First-principles data

r2SCAN+rVV10 gives Se4 Sn1 Ti1 (C2/m, monoclinic) a B0 of 34 GPa.

DFT (r2SCAN) gives Er5Si3 (P63/mcm) a B0 of 80 GPa.

DFT (r2SCAN) gives Pt2CuGa (P4/mmm) a B0 of 213 GPa.

DFT (r2SCAN) gives Mg3Au3Al2 (P63/mcm) a B0 of 93 GPa.

DFT (r2SCAN) gives Ca2Ir5B4 (Fmmm) a B0 of 203 GPa.

DFT (r2SCAN) gives KCa7Si3O12F3 (P31c) a B0 of 93 GPa.

DFT (r2SCAN) predicts that Au1 Ba1 Pd2 (R-3m, rhombohedral) has a B0 of 91 GPa.

DFT (r2SCAN) gives Y4NiPt3 (Pm) a B0 of 102 GPa.

DFT (r2SCAN) predicts that Ca5 Mg1 Zn2 (I4/mcm, tetragonal) has a B0 of 26 GPa.

DFT (r2SCAN) gives Ca3 Ga4 O9 (Cmm2, orthorhombic) a B0 of 104 GPa.

DFT (r2SCAN) predicts that Sc2HfZr4 (R3m) has a B0 of 83 GPa.

DFT (r2SCAN) gives Ag4 In2 Zn1 (C2/m, monoclinic) a B0 of 78 GPa.